Compound; Case; Theory; Remark; Thermodynamic transition level ε(0/-1) relative to the valence band maximum of amorphous InGaZnO4 [eV]
oxygen interstitial near the heterointerface of an amorphous Al2O3 film on amorphous InGaZnO4; on the a-InGaZnO4 side, 2.3 Å from interface 1, bonds: 2 O at charge +2, 2 Ga and 1 Zn at charge -2; r2SCAN meta-GGA; "one site in one model; a metastable level in HSE06; the glass itself may hold the carrier; the defect moves or rebonds away from this site; not converged with the cell's size; the same calculation in HSE06 missed its lab check"; 0.79